When Zr₃₃.₃₃O₆₆.₆₇ glass is calculated with r²SCAN+rVV10 (remark: a learned potential made the glass), the mean Born effective charge of oxygen is -2.59 e and the mean Born effective charge of zirconium is 5.18 e.